As measured, ZnS (phase not stated) has a formation enthalpy of -1.051 eV/atom (298 K). Within PBE, wurtzite zinc sulfide is found to have a formation enthalpy of -0.8 eV atom⁻¹.
Within PBE, PbSn3S4 [No. 166] is found to have a formation enthalpy of -0.4 eV atom⁻¹.
Within LDA, Cd2HgZnSe4 [No. 8] (remark: doubtful: it includes the strain energy of another functional's geometry) is found to have a formation enthalpy of -0.4 eV atom⁻¹.
Within revPBE, PbZn2SSe2 [No. 164] is found to have a formation enthalpy of -0.4 eV atom⁻¹.
WPCl [P-6m2] was studied in vdW-DF-cx (remark: doubtful: it includes the strain energy of another functional's geometry), where its formation enthalpy equals -0.1 eV atom⁻¹.
Sc3BN4 [Pm] was studied in PBEsol, where its formation enthalpy equals -1.4 eV atom⁻¹.
Within r²SCAN, Hf4ZrN5 [R-3m] (remark: doubtful: it includes the strain energy of another functional's geometry) is found to have a formation enthalpy of -2.0 eV atom⁻¹.
Within r²SCAN, beta-silver tetraiodomercurate is found to have a formation enthalpy of -0.5 eV atom⁻¹.